First-principles data

monoclinic HfO<sub>2</sub> (space group P2<sub>1</sub>/c), interstitial molybdenum, charge -1, spin 1/2, about C1 symmetry, nucleus: Hf with 7 O at 2.04 to 2.25 Å, 5.28 Å from the atom with the most spin by DD-PBE0 on HSE06 geometries (remark: hardly checked against measurements for such a metal; the isotropic part lacks core polarization) => isotropic component of the ¹⁷⁷Hf hyperfine tensor 6.12 MHz, ¹⁷⁷Hf anisotropic hyperfine parameter b (A∥ = a + 2b) 0.66 MHz